orthorhombic PuSBr (space group Pmmn)
functional: r2SCAN+rVV10 shifted to the HSE06 gap
refractive index along the a axis at 589 nm: 2.30
refractive index at 589 nm for light polarized along b: 2.28
refractive index n in the crystallographic c direction at λ = 589 nm: 2.11

monoclinic C10H20N2O8 (space group Pc)
functional: r2SCAN+rVV10 shifted to the HSE06 gap
refractive index n in the crystallographic c direction at λ = 589 nm: 1.55
refractive index at 589 nm for light polarized along b: 1.62
refractive index at 589 nm normal to the bc plane: 1.63

C10H10O2S2 (space group P21)
functional: r2SCAN+rVV10 shifted to the HSE06 gap
n(589 nm) at 35° from c: 1.85
refractive index at 589 nm for light polarized along b: 1.85
refractive index at 589 nm in a direction 43° from the a axis: 2.00

Nd2V2O4(SeO3)4·H2O (space group C2/c)
functional: r2SCAN shifted to the HSE06 gap
refractive index at 589 nm for light polarized along b: 1.99
n(589 nm) at 25° from c: 1.99
refractive index at 589 nm in a direction 24° from the a axis: 2.03

triclinic CuFe2(AsO4)2(OH)2 (space group P-1)
functional: r2SCAN+U shifted to the HSE06 gap
refractive index at 589 nm in a direction 32° from the a axis: 1.85
n(589 nm) at 38° from c: 1.91
index of refraction at 589 nm along a principal axis tilted 46° from b: 1.92

trigonal Ca6AuN3Br2 (space group P-3m1)
functional: r2SCAN shifted to the HSE06 gap
ordinary refractive index at 589 nm: 3.07
refractive index n in the crystallographic c direction at λ = 589 nm: 2.73

orthorhombic BaLa2TiN4 (space group Cmcm)
functional: r2SCAN shifted to the HSE06 gap
refractive index along the a axis at 589 nm: 2.89
refractive index at 589 nm for light polarized along b: 2.89
refractive index n in the crystallographic c direction at λ = 589 nm: 2.95

tetragonal PbPaNS2 (space group P4/nmm)
functional: r2SCAN+rVV10 shifted to the HSE06 gap
ordinary refractive index at 589 nm: 4.10
refractive index n in the crystallographic c direction at λ = 589 nm: 4.33

Cs4B2O5 (space group Cm)
functional: r2SCAN shifted to the HSE06 gap
refractive index at 589 nm in a direction 13° from the a axis: 1.66
n(589 nm) at 27° from c: 1.67
refractive index at 589 nm for light polarized along b: 1.69

CoV2O6 (space group Amm2)
functional: r2SCAN+U shifted to the HSE06 gap
refractive index along the a axis at 589 nm: 2.18
refractive index at 589 nm for light polarized along b: 2.11
refractive index n in the crystallographic c direction at λ = 589 nm: 2.20

In2Te3 (space group I41md)
functional: r2SCAN+rVV10 shifted to the HSE06 gap
ordinary refractive index at 589 nm: 3.12
refractive index n in the crystallographic c direction at λ = 589 nm: 2.95

NaP7 (space group I41/acd)
functional: r2SCAN shifted to the HSE06 gap
ordinary refractive index at 589 nm: 2.81
refractive index n in the crystallographic c direction at λ = 589 nm: 3.28

Cs2AmO2F4 (space group C2/m)
functional: r2SCAN shifted to the HSE06 gap
n(589 nm) at 40° from c: 1.56
refractive index at 589 nm for light polarized along b: 1.59
refractive index at 589 nm in a direction 40° from the a axis: 1.81

monoclinic Rb2CrVS4 (space group C2/c)
functional: r2SCAN+rVV10 shifted to the HSE06 gap
n(589 nm) at 4° from c: 2.04
principal refractive index at 589 nm (axis close to the bc-plane normal): 2.11
refractive index at 589 nm for light polarized along b: 3.08

C7H5LaO7S (space group P-1)
functional: r2SCAN+rVV10 shifted to the HSE06 gap
index of refraction at 589 nm along a principal axis tilted 24° from b: 1.62
refractive index at 589 nm in a direction 28° from the a axis: 1.90
refractive index at 589 nm for light polarized nearly perpendicular to the ab plane: 1.99

monoclinic Ag2PdBr8 (space group C2/m)
functional: r2SCAN+rVV10 shifted to the HSE06 gap
refractive index at 589 nm for light polarized along b: 2.61
refractive index at 589 nm in a direction 32° from the a axis: 3.01
n(589 nm) at 56° from c: 4.91

hexagonal AgBiTeSe (space group P63mc)
functional: r2SCAN shifted to the HSE06 gap + SOC
ordinary refractive index at 589 nm: 3.86
refractive index n in the crystallographic c direction at λ = 589 nm: 4.76

Tl3Ca2SbO6 (space group C2/m)
functional: r2SCAN shifted to the HSE06 gap
refractive index at 589 nm for light polarized nearly perpendicular to the ab plane: 2.65
refractive index at 589 nm in a direction 7° from the a axis: 2.79
refractive index at 589 nm for light polarized along b: 2.82

trigonal TlCdSeCl (space group P3m1)
functional: r2SCAN+rVV10 shifted to the HSE06 gap
ordinary refractive index at 589 nm: 2.58
refractive index n in the crystallographic c direction at λ = 589 nm: 2.46

alpha-bismuth monobromide
functional: r2SCAN+rVV10 shifted to the HSE06 gap
refractive index at 589 nm in a direction 6° from the a axis: 2.99
refractive index at 589 nm for light polarized along b: 3.31
refractive index at 589 nm for light polarized nearly perpendicular to the ab plane: 3.50

LiAgInF6 (space group P42nm)
functional: r2SCAN shifted to the HSE06 gap
ordinary refractive index at 589 nm: 1.71
refractive index n in the crystallographic c direction at λ = 589 nm: 1.59

rhombohedral RbMgH3 (rubidium magnesium hydride) (space group R-3m)
functional: r2SCAN shifted to the HSE06 gap
ordinary refractive index at 589 nm: 1.77
refractive index n in the crystallographic c direction at λ = 589 nm: 1.79

CuBSeS (space group I212121)
functional: r2SCAN shifted to the HSE06 gap
refractive index along the a axis at 589 nm: 2.92
refractive index at 589 nm for light polarized along b: 2.99
refractive index n in the crystallographic c direction at λ = 589 nm: 2.95

orthorhombic SrPuO3 (strontium plutonate) (space group Imma)
functional: r2SCAN shifted to the HSE06 gap
refractive index along the a axis at 589 nm: 2.00
refractive index at 589 nm for light polarized along b: 2.18
refractive index n in the crystallographic c direction at λ = 589 nm: 2.04

trigonal KMgUBr6 (space group P-31c)
functional: r2SCAN+U shifted to the HSE06 gap
ordinary refractive index at 589 nm: 1.83
refractive index n in the crystallographic c direction at λ = 589 nm: 1.78

monoclinic NaLiBa2Cl6 (space group P21/c)
functional: r2SCAN+rVV10 shifted to the HSE06 gap
refractive index at 589 nm in a direction 3° from the a axis: 1.75
refractive index at 589 nm for light polarized nearly perpendicular to the ab plane: 1.75
refractive index at 589 nm for light polarized along b: 1.76

lanarkite (monobasic lead sulfate)
functional: r2SCAN shifted to the HSE06 gap
principal refractive index at 589 nm (axis close to the bc-plane normal): 1.96
refractive index at 589 nm for light polarized along b: 1.99
n(589 nm) at 5° from c: 2.03
measured: refractive index 2.007 (lanarkite, at 589 nm)

KPbPaS4 (space group Imma)
functional: r2SCAN+rVV10 shifted to the HSE06 gap
refractive index along the a axis at 589 nm: 2.55
refractive index at 589 nm for light polarized along b: 2.40
refractive index n in the crystallographic c direction at λ = 589 nm: 2.60

orthorhombic Nd2Cu2O5 (space group Pbam)
functional: r2SCAN shifted to the HSE06 gap
refractive index along the a axis at 589 nm: 2.49
refractive index at 589 nm for light polarized along b: 2.36
refractive index n in the crystallographic c direction at λ = 589 nm: 2.73

rhombohedral Cs2ZnNiF6 (space group R-3m)
functional: r2SCAN+U shifted to the HSE06 gap
ordinary refractive index at 589 nm: 1.58
refractive index n in the crystallographic c direction at λ = 589 nm: 1.59

NaPbYBr6 (space group P-31c)
functional: r2SCAN+rVV10 shifted to the HSE06 gap
ordinary refractive index at 589 nm: 2.05
refractive index n in the crystallographic c direction at λ = 589 nm: 2.03

rhombohedral BaCu4P10 (space group R3m)
functional: r2SCAN shifted to the HSE06 gap
ordinary refractive index at 589 nm: 3.62
refractive index n in the crystallographic c direction at λ = 589 nm: 3.64